According to rev-vdW-DF2, a sheet of HfTiS2Se2 (space group Pm) (2 layers) (remark: doubtful) has a density of electronic states g(E) within roughly 0.2 eV on either side of the Fermi level of 0.119 states/eV per atom.
At the PET-MAD-S 1.6 (machine-learned potential) level, Al substituting for Hg (next to 3 S and 1 Se) in Cd2Hg2S3Se (space group R3m) (1 in 8) shows a substitutional energy of -2.0 eV.
At the DFT-PBE level, neutral interstitial Ge (Ge_i) in Ge3 Si2 Sn1 (space group P3m1) (24-atom cell) shows a maximum atomic displacement in the host lattice of 1.794 angstrom.
At the DFT-r2SCAN level, BaCaMo2O8 (space group I-4) (remark: doubtful) shows a reciprocal of the direction-averaged inverse hole effective mass of 2.485 mₑ.
According to revPBE, the C1 Hf4 N3(11-20) surface (space group R-3m) (8.0 Å film) (remark: doubtful: it includes the strain energy of another functional's geometry) has a surface energy of 2.9 J/m2.
At the HSE06@PBE level, the C(10-11) surface (space group R-3) (4.0 Å film, hydrogen-capped) shows an electron affinity (EA) of 0.9 eV.
According to DFT-r2SCAN, CuAu-ordered AgInSe2 (space group P-4m2) has a K_0 of 52 GPa. Experiment gives AgInSe2 (chalcopyrite, I-42d) a bulk modulus of 42 GPa.
At the DFT-r2SCAN level, the Fe2 Mn1(001) surface (space group I4/mmm) (10.6 Å film) shows a magnetic moment per atom of 2.8 Bohr magnetons per atom.
According to PET-MAD-S 1.6 (machine-learned potential), a neutral Se vacancy defect (Vac_Se) in a sheet of Ga1 S1 Se1 Tl1 (36-atom cell, from the pure elements) has a formation energy of 0.8 eV.
According to PET-MAD-S 1.6 (machine-learned potential), Hf1 N4 Sc3 (space group Pm-3m) has a K_0 of 223 GPa.
At the DFT-PBEsol level, the (11-20) surface of Si2GeSn (space group R3m) (8.2 Å film, hydrogen-capped) shows an electron affinity (EA) of 3.5 eV.
At the MACE-MPA-0 (machine-learned potential) level, the Cr1 N3 Ti2(10-10) surface (space group P-3m1) (10.3 Å film) shows a surface energy of 2.4 J/m2.
At the DFT-r2SCAN level, FeCoB2 (space group I-4m2) shows a density of electronic states g(E) within roughly 0.2 eV on either side of the Fermi level of 0.313 states/eV per atom, a spin polarization near the Fermi level of -42.56 % and a largest local magnetic moment (spin contribution) of 1.852 μB.
At the PBE+D3(BJ)+U level, a neutral Cu vacancy defect (Vac_Cu) in Cu1 O4 Sn3 (space group P4mm) (32-atom cell) shows a density of electronic states g(E) within roughly 0.4 eV on either side of the Fermi level of 0.225 states/eV per atom.
At the r²SCAN+rVV10 level, the Li1 O2 Ti1(001) surface (space group I4_1/amd) (8.4 Å film) shows a density of electronic states g(E) within roughly 0.2 eV on either side of the Fermi level of 0.230 states/eV per atom.
According to GFN1-xTB (tight binding), Mo3 Se12 W1 (space group P4) has an electron band mass of 1.32 mₑ.